Task: estimate the r2SCAN+SOC result for tetragonal Y5Au4Al [#123].
Answer: electronic density of states near the Fermi level (within about 0.2 eV) 0.495 states/eV per atom

Q: What does DFT (r2SCAN) give for Cr-site Pd (Pd_Cr) in A15 Cr3Si (substituted fraction x = 1/24)?
A: The a is 4.501 Å, the mean distance between the dopant and its 14 nearest neighbours is 2.657 Å and the per-atom volume change ΔV/V0 is 1.401 %.

Task: estimate the rVV10 result for Pd-site Cd (Cd_Pd) (site 1 of 5) in tetragonal Pd12CuIn3 [#123] (substituted fraction x = 1/24).
Answer: electronic density of states near the Fermi level (within about 0.4 eV) 0.778 states/eV per atom

Q: What does DFT-LDA give for Ti-site Fe (Fe_Ti) in MgAgAs-type TiPtGe (substituted fraction x = 1/8) (remark: doubtful: it includes the strain energy of another functional's geometry)?
A: The substitution energy E_sub is 3.23 eV.

Task: estimate the DFT (PBEsol) result for a (100) slab of tetragonal Ti5Au2Al [#139] (thickness t = 8.0 Å).
Answer: surface energy 1.93 J/m2

Q: What does DFT (PBEsol) give for a neutral Ti-on-Pd antisite (Ti_Pd) in cubic TiPdZnAl [#216] (32-atom supercell, elemental reference states)?
A: The formation enthalpy is 1.20 eV.

Q: What does WC give for In-site Mg (Mg_In) in rhombohedral InSnSb2 [#166] (substituted fraction x = 1/7) (remark: doubtful: it includes the strain energy of another functional's geometry)?
A: The substitution energy E_sub is -0.23 eV.

Task: estimate the r2SCAN+D4 result for a two-dimensional crystal of monoclinic CuTeSeCl [#14] (1L nanosheet).
Answer: IP 5.40 eV